r2SCAN run on Sc3HfCo8 [R3m] finished: V_zz(Hf) = 0.17 ×10²¹ V/m², asymmetry parameter of the electric field gradient at Hf = 0.00, absolute value of the nuclear quadrupole coupling constant of hafnium = 13.9 MHz, highest ν_NQR(Hf) = 2.98 MHz
r2SCAN+rVV10 run on Ba4Ir [Cmmm] finished: K_0 = 11 GPa
r2SCAN + SOC run on Al(NH3)3Cl3 [P-1] finished: valence-band spin splitting Δ_v = 0.00 meV, valence-band spin-splitting strength α_v = 0.00 eV Å, conduction-band spin splitting Δ_c = 0.00 meV, spin-splitting parameter α of the conduction band = 0.00 eV Å
r2SCAN run on Cs3BaPb2F9 [P-3m1] finished: in-plane (ab) electron effective mass = 1.3 m₀, effective mass of electrons along the crystallographic c axis = 2.2 m₀
r2SCAN+rVV10 run on HI3O8 [P21/c] finished: second-order elastic constant C44 = 18.9 GPa, second-order elastic constant C55 = 23.4 GPa, second-order elastic constant C66 = 22.1 GPa, second-order elastic constant C15 = 6.8 GPa, second-order elastic constant C25 = -2.5 GPa, second-order elastic constant C35 = 16.7 GPa
r2SCAN+rVV10 run on C11H15ClN4O2 [P-1] finished: energy separation between the two highest valence bands = 0.00 eV
r2SCAN run on Ca5PuN4 [C2/m] finished: electron density-of-states effective mass = 6.3 m₀, conduction-band effective DOS at room temperature = 4e+20 cm^-3, gap to the next-higher conduction band in the same spin channel = 0.23 eV, effective mass of a hole (m*_h) = 1.6 m₀, density of states effective mass of holes = 3.9 m₀, valence-band effective DOS at room temperature = 1.9e+20 cm^-3
r2SCAN run on ScMoGa [Imma] finished: avg. Bader vol. (Sc) = 11.9 Å3, avg. Bader vol. (Mo) = 21.7 Å3, avg. Bader vol. (Ga) = 19.1 Å3
r2SCAN run on Pd2ZnAl [P4/mmm] finished: nearest-neighbour bond length d(Pd–Al) = 2.61 Å, nearest-neighbour bond length d(Pd–Zn) = 2.66 Å
r2SCAN run on K4P4O8N4H4·4H2O [P21/c] finished: energy above the hull (EAH) = 65 meV atom⁻¹, atomisation energy per atom = 4.20 eV per atom, volumetric mass density = 2.13 g/cc
r2SCAN run on Ca2IrPd3Ge4 [P-4m2] finished: V_zz(Ca) = 0.70 ×10²¹ V/m², asymmetry parameter of the electric field gradient at Ca = 0.40, absolute value of the nuclear quadrupole coupling constant of calcium = 0.692 MHz, highest ν_NQR(Ca) = 0.146 MHz
r2SCAN run on AuScSnS3 [Cmcm] finished: second-order elastic constant C11 = 87.9 GPa, second-order elastic constant C12 = 32.3 GPa, second-order elastic constant C13 = 33.3 GPa, second-order elastic constant C22 = 64.0 GPa, second-order elastic constant C23 = 34.0 GPa, second-order elastic constant C33 = 185 GPa
r2SCAN run on Zr3Pd4P4 [Immm] finished: Zr-4d N(E_F) per eV per Zr atom = 0.62, Pd-4d N(E_F) per eV per Pd atom = 0.14, P-3p N(E_F) per eV per P atom = 0.10
r2SCAN + SOC run on indium tungstate (In2W3O12) [Pbcn] finished: r2SCAN band gap with spin-orbit coupling = 5.04 eV
r2SCAN run on Hf2AsP [R3m] finished: ρλ figure of merit along the worst transport axis = 181 ×10⁻¹⁶ Ω m²
r2SCAN run on La2OS2 [Cmc21] finished: nearest-neighbour bond length d(La–O) = 2.35 Å, nearest-neighbour bond length d(La–S) = 2.87 Å